Calculated properties

HSE06 predicts that Be on Ga's site next to interstitial F in wurtzite GaN (P63mc) (charge -1, spin 1/2, about Cs symmetry, nucleus: Ga with 4 N at 1.87 to 1.96 Å, 1.87 Å from the atom with the most spin) has a C<sub>Q</sub>(⁶⁹Ga) of 20.9 MHz, an EFG asymmetry parameter η of 0.70, a Voronoi atomic spin population ρ of -0.005 electrons, a PAW-sphere s spin population of the atom of -0.006 electrons, an atomic p spin population ρ<sub>p</sub> (PAW sphere) of -0.013 electrons and an atomic d spin population ρ<sub>d</sub> (PAW sphere) of 0.009 electrons.
r2SCAN on HSE06 geometries predicts that a defect pair of a Zr dopant on a Ga site and a Be dopant on a Ga site in monoclinic gallia (charge +1, spin 1/2, on the Ga site with 4 O at a mean 1.84 Å and the Ga site with 6 O at a mean 2.00 Å, about C1 symmetry, nucleus: Ga with 4 O at 1.83 to 1.88 Å, 3.35 Å from the atom with the most spin) has a C<sub>Q</sub>(⁶⁹Ga) of 21.2 MHz and a Voronoi atomic spin population ρ of 0.000 electrons.